We ran HSE12 on HfZr2B6 (P6/mmm, #191) and found that its bulk modulus B is 259 GPa. When SrCa2In3Bi6 (C2/m, #12) is calculated with DFT (r2SCAN), the bulk modulus B is 41 GPa. When CdHgSnGeAs4 (I-4, #82) is calculated with PET-MAD-S 1.6 (machine-learned potential), the bulk modulus B is 59 GPa. When Zn4Bi2IBr (I-4, #82) is calculated with PET-OMAD-S (machine-learned potential), the bulk modulus B is 29 GPa. We ran PBEsol+D3 on SrTlO6I (P312, #149) and found that its bulk modulus B is 80 GPa. We ran SevenNet-l3i5 (machine-learned potential) on Zr3TiO (Pm-3m, #221) and found that its bulk modulus B is 138 GPa. When ScRu2P2 (I4/mmm, #139) is calculated with PET-MAD-S 1.6 (machine-learned potential), the bulk modulus B is 164 GPa. We ran DFT-PBEsol on WZr3Si3Ge (Pm, #6) and found that its bulk modulus B is 163 GPa. We ran DFT-PBEsol on TaHf2W3 (P4/mmm, #123) and found that its bulk modulus B is 206 GPa. We ran DFT-PBEsol on AgPtCu (P4/nmm, #129) and found that its bulk modulus B is 180 GPa. When Y6Zn3Al2Ga (Immm) is calculated with SevenNet-l3i5 (machine-learned potential), the bulk modulus B is 64 GPa. When MoPd (Pmma, #51) is calculated with DFT (r2SCAN), the bulk modulus B is 248 GPa. We ran hybrid DFT (HSE06) on MgYAgAu (I4/mmm, #139) and found that its bulk modulus B is 72 GPa. When LuCoH6 (R-3m, #166) is calculated with SevenNet-l3i5 (machine-learned potential), the bulk modulus B is 113 GPa. When LaNi4Ga (Cmmm) is calculated with PET-OMat-S (machine-learned potential), the bulk modulus B is 127 GPa. We ran SOGGA on LaYAgZn (F-43m, #216) and found that its bulk modulus B is 63 GPa.